First-principles data

[DFT-LDA] ordered SnS0.25Se0.25Te0.5 (No. 6): hole effective mass (harmonic mean over directions) = 0.164 m_e
[GGA-PBE] AlBaHSi (No. 156) (remark: doubtful): hole effective mass (harmonic mean over directions) = 0.707 m_e